1. monoclinic HfO2 [P21/c], Al on Hf's site next to Y on Hf's site: HSE06 hybrid DFT binding energy (positive if they attract) (Fermi level at mid-gap) 0.08 eV, binding energy (positive if they attract) (Fermi level at the conduction band's bottom) 0.08 eV
2. monoclinic ZrO2 [P21/c], Sr on Zr's site next to Sr on Zr's site: r2SCAN meta-GGA (remark: the host may rearrange around Sr_Zr–Sr_Zr(0); the host may rearrange around Sr_Zr(0)) binding energy (positive if they attract) (Sr_Zr(0) + Sr_Zr(0) → Sr_Zr–Sr_Zr(0)) 1.45 eV